Measurements on NaBrO3 (P213) find an optical gap of 4.85 eV (single crystal, fundamental absorption, indirect transitions, optical absorption). At the HSE06 level, NaBrO3 in P213 shows a calculated minimum direct energy gap of 6.35 eV and a calculated E_gap with SO coupling of 6.29 eV.
At the r2SCAN level, HfTi2Te in Pnma shows a maximum ρλ over the transport axes of 26.6 ×10⁻¹⁶ Ω m² and a spin polarization of the current of 4 %.
At the r2SCAN level, LiInSeS in I2₁2₁2₁ shows a formation energy from the elements of -1.09 eV/atom.
According to r2SCAN, MgZn₁₂ in I4/mmm has a d_NN(Zn–Zn) of 2.55 angstrom and a nearest-neighbour Mg–Zn distance of 3.07 angstrom.
At the r2SCAN level, PtInSb in P4/nmm shows a maximum ρλ over the transport axes of 18.3 ×10⁻¹⁶ Ω m².
According to r2SCAN, two-layer pseudowollastonite (calcium metasilicate) has a C11 of 134 GPa, a C12 of 50.5 GPa, a C13 of 71.0 GPa, a C22 of 128 GPa, a C23 of 72.5 GPa and a C33 of 170 GPa.
According to r2SCAN, Fe₂NiPt₃ in Cmmm has an average Fe Bader charge of 0.87 e, an average Ni Bader charge of 0.29 e and an average Pt Bader charge of -0.68 e.
According to r2SCAN, Ca₆As₂ON in P4/mmm has a nitrogen 2p occupation number per atom of 4.9 and an E_F-referenced center of mass of the occupied N 2p partial DOS of -3.62 eV.
According to r2SCAN, Pt₈Zn in I4/mmm has an elastic shear modulus of 78.7 GPa, a Young's modulus of elasticity of 214 GPa, a Poisson ratio of 0.36, a density ρ of 19.9 g cm⁻³, a B of 258 GPa and a universal elastic anisotropy index of 0.36.
At the r2SCAN level, SrRh₂InGe in P4/nmm shows an elastic shear modulus of 40.1 GPa, a Young's modulus of elasticity of 107 GPa, a Poisson ratio of 0.34, a density ρ of 7.94 g cm⁻³, a B of 108 GPa and a universal elastic anisotropy index of 0.17.
At the r2SCAN level, La₁₂In₃Al in P4/mmm shows a 5d-projected local density of states at the Fermi level per eV per lanthanum atom of 1.30, a 4f-projected local density of states at the Fermi level per eV per lanthanum atom of 0.14, a 5s-projected local density of states at the Fermi level per eV per indium atom of 0.009, a 5p-projected local density of states at the Fermi level per eV per indium atom of 0.66 and a 3p-projected local density of states at the Fermi level per eV per aluminum atom of 0.70.
According to r2SCAN+rVV10, HfHCl₃ in Ima2 has a hole effective mass along c of 2.3 m0 and a m_h* (∥ a) of 3.3 m0.
According to r2SCAN, Sc₃Pt₄Sn₄ in Immm has an ε″ (interband, 0.5 eV) of 27, an ε″ (interband, 0.75 eV) of 22, an ε″ (interband, 1 eV) of 15, an ε″ (interband, 1.25 eV) of 22, an ε″ (interband, 1.5 eV) of 27 and an ε″ (interband, 2 eV) of 19.
At the r2SCAN level, La₆Si₂Bi in Immm shows a 5d-projected local density of states at the Fermi level per eV per lanthanum atom of 0.83, a 4f-projected local density of states at the Fermi level per eV per lanthanum atom of 0.077, a 3p-projected local density of states at the Fermi level per eV per silicon atom of 0.14, a 6s-projected local density of states at the Fermi level per eV per bismuth atom of 0.007 and a 6p-projected local density of states at the Fermi level per eV per bismuth atom of 0.083.
According to r2SCAN, La2Ni3In5 in Cmc21 has an average La Bader charge of 1.35 e, an average Ni Bader charge of -0.73 e and an average In Bader charge of -0.10 e.
At the r2SCAN level, LiGdSe₂ in R-3m shows an average Bader volume per Li atom of 4.2 Å³, an average Bader volume per Gd atom of 17.2 Å³ and an average Bader volume per Se atom of 36.8 Å³.